r2SCAN+U gives double perovskite CrFeLa2O6 (R-3) an electron effective mass m* of 4.45 m_0. r2SCAN+rVV10 gives cubic Zn3Te (Pm-3m) a total magnetic moment per atom of 0.0 μB per atom.